Simulation summary

Q: What does DFT-PBEsol give for LiBi2NbO6 (space group Pm)?
A: The min. Li–1NN distance is 1.963 Å and the longest Li–X distance (X = first-shell neighbor) is 2.149 Å.

Task: estimate the DFT-PBEsol result for LiNbO3 (space group No. 12).
Answer: min. Li–1NN distance 2.035 Å and longest Li–X distance (X = first-shell neighbor) 2.072 Å